Calculated properties

DFT (PBEsol) gives CoPd3S4 in P42/m a maximum local moment m_max of 0.87 μB, a magnetization of 0.09 T, an absolute value of the spin polarization at E_F of 89 % and an energy of the lowest non-ferromagnetic order relative to the ferromagnetic state of 17 meV per magnetic atom. DFT (r2SCAN) predicts that NaCuMn3Se4 in P-43m, No. 215 has a bulk modulus K of 42 GPa. the learned potential PET-MAD, at its own relaxed structure and not DFT's predicts that Sr3Al6P in Pm-3m, No. 221 has a MLIP-relaxed volume of 25.94 Å3/atom, an E_f (MLIP energies, MLIP-relaxed geometries) of -0.350 eV per atom and a machine-learned force field energy above the hull of competing phases at MLFF-optimised geometries of 168 meV atom⁻¹. r2SCAN+rVV10 predicts that GeSi2Te5 in P21/c, No. 14 has a volume of 33.1 Å3/atom. DFT (r2SCAN) predicts that Mn8Si in P21/m, No. 11 has a volume of 13.4 Å3/atom. PBEsol-1/2 gives zinc telluride an offset of the smallest direct gap above the band gap calculated with PBEsol-1/2 of 0.00 eV. r2SCAN+rVV10 predicts that Ag3InHfO5 in P31m, No. 157 has a formation energy of -1.69 eV per atom. r2SCAN+U gives MnScThO5 in Pc, No. 7 (remark: the magnetic order is undecided) a total magnetic moment per atom of 0.50 Bohr magnetons per atom. DFT (r2SCAN) gives Cu2RuO5 in C2/c a maximum local moment m_max of 0.81 μB, a magnetization of 0.03 T and an absolute value of the spin polarization at E_F of 50 %. DFT (r2SCAN) gives Al3O4 in P-3, No. 147 a formation energy of -3.06 eV per atom. r2SCAN+U+rVV10 predicts that Ni14O13F2 in R-3m, No. 166 has a calculated energy band gap of 3.50 eV. Experiment gives NbSe2 (P63/mmc) a density of 6.3 g/cm³ (2H). r2SCAN+rVV10 predicts that 2H-niobium diselenide in P63/mmc, No. 194 has a D_calc of 6.22 g/cm3, an energy relative to competing phases of -48 meV atom⁻¹, a cohesion energy of 5.07 eV per atom and a total density of states (TDOS) at E_F of 0.33 per eV per atom. r2SCAN+rVV10 gives BiSiSe3 in R-3, No. 148 a bulk modulus K of 28 GPa. HSE06+D3 predicts that bismuth manganite in Cc, No. 9 has a volume of 13.5 Å3/atom. r2SCAN+rVV10 gives MgSO3·5H2O in P1 a shear modulus of elasticity of 19 GPa and an elastic modulus (E) of 49 GPa. DFT (r2SCAN) predicts that a (10-10)-oriented surface of NiAs-type vanadium monotelluride has a surface formation energy of 0.83 J/m2.